First-principles data

Q: What does OFR2 give for AsTe [Fm-3m, No. 225] (uniaxial strain ∥ [001]: +1%, transverse dimensions constant)?
A: The density of states within about 0.2 eV of the Fermi level is 0.507 states/eV per atom, the mean Fermi velocity is 15.12 10⁵ m/s, the energy relative to the unstrained cell is 1.044 meV/atom and the uniaxial stress, positive in tension is 1.464 GPa.